Calculated properties

According to PET-OMAD-S (machine-learned potential), monoclinic S5 Se3 Sn4 [Cm, no. 8] (Cm atomic arrangement with 46% mixed pairs) (remark: doubtful: it includes the strain energy of another functional's geometry) has an E<sub>f</sub> of -0.40 eV per atom.
According to SevenNet-l3i5 (machine-learned potential), orthorhombic La4 N2 Te3 [Pnnm, no. 58] has an E<sub>f</sub> of -1.64 eV per atom.